Computed values

Formula; Symmetry; System; Theory; Remark; Work function φ [eV]; measured
TiIrSi2; Pmc21; (010) surface, 9.3 Å film; LDA+SOC; -; 5.00; -
lanthanum platinum germanide LaPtGe; I4_1md; (110) surface plane, 6.1-Å-thick slab; WC; -; 3.57; -
Sn2AsI(11-20) slab; R-3m; 8.5-Å-thick slab; PBE; -; 4.18; -
rutile-type chromium(IV) oxide(100) slab; -; 6.6-Å-thick slab; PBEsol; -; 6.00; -
HfTiCSi(010) slab; Pmc2_1; 4.8-Å-thick slab; LDA; -; 4.41; -
LaRu2P2; I4/mmm; (101) surface, 7.6 Å film; PW91; doubtful: the cells may differ in a second way, such as a distortion that only some of them made, so their differences needn't come from the stated change; 4.75; -
NiCu2 intermetallic; Immm; (100) surface plane, 6.2-Å-thick slab; r2SCAN; -; 4.50; -
LiAg2Ga intermetallic; Fm-3m; (110) surface plane, 9.0-Å-thick slab; PBE; -; 4.11; -
In2Ga4SeS5; -; neutral Ga vacancy (site 3 of 4) in a sheet, 36-atom cell; PBE; doubtful; 5.82; -
hcp ruthenium metal(0001) slab; -; 8.6-Å-thick slab; PBEsol; -; 5.24; work function 5.4 eV (hcp, single crystal, (0001) face)
WMoO6; Amm2; sheet, 2 layers; LDA; doubtful; 8.85; -
TiCu intermetallic; -; (11-20)-oriented film, ≈8 Å thick, Ti → W substitution at the outermost Ti sites; PBEsol; -; 4.36; -
Pd3Li; Pm-3m; (111) surface, 4.5 Å film; r2SCAN; -; 4.75; -
CoPd2Ni3; Amm2; (010) surface, 7.5 Å film; PBE; -; 4.87; -
ordered Hf0.4Zr0.6S2; -; P substitutional on S (P_S) (site 2 of 5) in a sheet, 1/20 substitution; r2SCAN; -; 6.55; -
TaGe2Sb(11-20) slab; R3m; 7.3-Å-thick slab; r2SCAN; -; 4.76; -
RuNiAgAl2 intermetallic; I4mm; (110) surface plane, 4.2-Å-thick slab; PBEsol; -; 4.73; -
stage-1 LiC6(10-10) slab; -; 3.7-Å-thick slab; PBEsol; -; 6.21; -
TaMoAs2I2; Cm; sheet, 1 layer; PBE+D3(BJ); doubtful; 3.39; -
MoGeSi(110) slab; I4mm; 11.5-Å-thick slab; LDA; -; 4.60; -
titanium tungsten carbide TiWC2; R-3m; (11-20) surface plane, 7.6-Å-thick slab; r2SCAN+rVV10; -; 4.15; -
TaW2Ge2Si4; Cm; (010) surface, 9.2 Å film; PBEsol; -; 4.37; -
AlCu; -; (100) film, about 11 Å thick, with Sn for the outermost Al; PBEsol; -; 4.17; -
ruthenium nickel silicide RuNiSi4; P4/mmm; (101) surface plane, 12.8-Å-thick slab; r2SCAN; -; 5.13; -
Mn (manganese metal); Fm-3m; (110) surface plane, 16.1-Å-thick slab; WC; doubtful; 4.43; Mn (bcc): work function 4.1 eV
Cu (copper); -; (001)-oriented film, ≈7 Å thick, Cu → Ru substitution at the outermost Cu sites; r2SCAN; -; 5.32; -
PdNi intermetallic; C2/m; (100) surface plane, 12.8-Å-thick slab; LDA; -; 5.34; -
CoAg; R-3m; (10-10) surface, 3.9 Å film; LDA; -; 4.78; -
ordered Si1.5Ge0.5C(100) slab; I-4m2; 9.8-Å-thick slab; LDA; -; 4.73; -
PtNiAl3 intermetallic; P3m1; (11-20) surface plane, 6.2-Å-thick slab; r2SCAN; -; 4.73; -
MnP-type platinum monosilicide(001) slab; -; 8.9-Å-thick slab; PBEsol; -; 4.84; PtSi (Pnma): work function 4.97 eV
vanadium chromium bromide VCrBr6; -; atomically thin sheet; PBE; -; 5.71; -